amorphous Ga-Zn oxide (Ga:Zn = 1:2), Zn atom (neighbours O at 1.90, 1.95, 2.01 and 2.11 Å; nearest metal Zn at 3.18 Å; 3.47 Å from the defect) at interstitial H (charge +1; as a hydroxyl; nearest metals Ga at 2.5 Å, Zn at 2.5 Å, Zn at 2.8 Å, Ga at 3.0 Å and Zn at 3.3 Å) by HSE06 on r2SCAN geometries (remark: such values missed their lab check; a learned potential made the glass; includes a lasting rearrangement of the glass) → C_Q (e²qQ/h) of ⁶⁷Zn -22.4 MHz, electric field gradient asymmetry parameter 0.65
a-InZnO (In:Zn = 1:2), Zn atom (bonded to 5 O at 2.09 to 2.27 Å), defect-free quenched configuration #5 by DFT-r2SCAN (remark: such values missed their lab check; a learned potential made the glass) → C_Q (e²qQ/h) of ⁶⁷Zn 19.0 MHz, electric field gradient asymmetry parameter 0.27
a-InZnO (In:Zn = 2:1), Zn atom (with a share of the trapped electrons; neighbours O at 2.01, 2.04 and 2.09 Å; nearest metal In at 2.84 Å; 1.75 Å from the defect) at an O vacancy holding one H (charge -1; as H on metal; the missing O was bonded to 2 In and 2 Zn; nearest metals Zn at 1.8 Å, In at 1.8 Å, Zn at 2.3 Å, In at 2.3 Å and Zn at 3.3 Å) by LAK on r2SCAN geometries (remark: such values missed their lab check; a learned potential made the glass; the structure isn't a minimum in HSE06; it may ionize in a larger cell; metals trap two of the electrons, and in HSE06 such forms are almost never as stable as charge +1) → C_Q (e²qQ/h) of ⁶⁷Zn 23.5 MHz, electric field gradient asymmetry parameter 0.61
amorphous Ga-Zn oxide (Ga:Zn = 1:1), Zn atom (neighbours O at 1.91, 2.00 and 2.05 Å; H at 1.62 Å; nearest metal Zn at 2.82 Å; 1.62 Å from the defect) at an O vacancy holding two H (charge 0; as two H on metals; the missing O was bonded to 2 Ga and 1 Zn; nearest metals Ga at 1.7 Å, Ga at 2.0 Å, Zn at 2.4 Å, Zn at 3.0 Å and Zn at 3.3 Å) by LAK on r2SCAN geometries (remark: such values missed their lab check; a learned potential made the glass) → C_Q (e²qQ/h) of ⁶⁷Zn -17.4 MHz, electric field gradient asymmetry parameter 0.28
a-InZnO (In:Zn = 1:5), Zn atom (bonded to 4 O; 3.98 Å from the defect) at an O vacancy with one H 3.5 Å away (charge -1; as H on metal; the missing O was bonded to 1 In and 3 Zn; the metals nearest to the vacant site are In at 1.6 Å, Zn at 1.9 Å, Zn at 2.6 Å, Zn at 2.6 Å and Zn at 3.0 Å) by DFT-r2SCAN (remark: such values missed their lab check; a learned potential made the glass; metals trap two of the electrons, and in HSE06 such forms are almost never as stable as charge +1; includes a lasting rearrangement of the glass) → C_Q (e²qQ/h) of ⁶⁷Zn 44.8 MHz, electric field gradient asymmetry parameter 0.29
a-InZnO (In:Zn = 1:3), Zn atom (bonded to 4 O; 3.19 Å from the defect) (the lower in coupling of 2 such) at interstitial H (charge -1; as a hydroxyl; nearest metals Zn at 2.4 Å, Zn at 2.7 Å, Zn at 2.7 Å, In at 2.8 Å and In at 2.9 Å) by DFT-r2SCAN (remark: such values missed their lab check; a learned potential made the glass; it may ionize in a larger cell; metals trap two of the electrons, and in HSE06 such forms are almost never as stable as charge +1; includes a lasting rearrangement of the glass) → C_Q (e²qQ/h) of ⁶⁷Zn 12.0 MHz, electric field gradient asymmetry parameter 0.88
a-GaZnO (Ga:Zn = 2:1), Zn atom (bonded to 3 O; to 4 O without the defect; 2.72 Å from the defect) at an O vacancy (charge +2; the missing O was bonded to 3 Ga and 1 Zn; nearest metals Ga at 2.4 Å, Ga at 2.4 Å, Ga at 2.5 Å, Zn at 2.7 Å and Zn at 3.0 Å) by DFT-r2SCAN (remark: such values missed their lab check; a learned potential made the glass; includes a lasting rearrangement of the glass) → C_Q (e²qQ/h) of ⁶⁷Zn 59.7 MHz, electric field gradient asymmetry parameter 0.08
a-In–Ga–Zn–O with cation ratio In:Ga:Zn = 5:1:6, Zn atom (bonded to 4 O at 1.94 to 2.12 Å), defect-free quenched configuration #6 by DFT-r2SCAN (remark: such values missed their lab check; a learned potential made the glass) → C_Q (e²qQ/h) of ⁶⁷Zn 19.1 MHz, electric field gradient asymmetry parameter 0.33
amorphous Ga-Zn oxide (Ga:Zn = 1:5), Zn atom (bonded to 3 O; to 4 O without the defect; 1.65 Å from the defect) at an O vacancy holding one H (charge -1; as H on metal; the missing O was bonded to 4 Zn; nearest metals Zn at 1.6 Å, Zn at 1.7 Å, Zn at 1.7 Å, Zn at 2.2 Å and Zn at 3.5 Å) by HSE06 on r2SCAN geometries (remark: such values missed their lab check; a learned potential made the glass; metals trap two of the electrons, and in HSE06 such forms are almost never as stable as charge +1) → C_Q (e²qQ/h) of ⁶⁷Zn -12.4 MHz
a-In–Ga–Zn–O with cation ratio In:Ga:Zn = 1:3:6, Zn atom (bonded to 4 O; to 5 O without the defect; 2.35 Å from the defect) at an O vacancy holding one H (charge +1; as H on metal; the missing O was bonded to 2 Ga and 2 Zn; nearest metals Zn at 1.8 Å, Ga at 1.9 Å, Ga at 2.4 Å, Zn at 2.4 Å and Ga at 3.5 Å) by DFT-r2SCAN (remark: such values missed their lab check; a learned potential made the glass) → C_Q (e²qQ/h) of ⁶⁷Zn -21.8 MHz, electric field gradient asymmetry parameter 0.77
a-In–Ga–Zn–O with cation ratio In:Ga:Zn = 1:1:2, Zn atom (bonded to 4 O at 1.91 to 2.27 Å), defect-free quenched configuration #7 by DFT-r2SCAN (remark: such values missed their lab check; a learned potential made the glass) → C_Q (e²qQ/h) of ⁶⁷Zn -27.8 MHz, electric field gradient asymmetry parameter 0.83
a-In–Ga–Zn–O with cation ratio In:Ga:Zn = 5:1:3, Zn atom (bonded to 4 O at 1.94 to 2.06 Å), defect-free quenched configuration #6 by HSE06 on r2SCAN geometries (remark: such values missed their lab check; a learned potential made the glass) → C_Q (e²qQ/h) of ⁶⁷Zn 20.1 MHz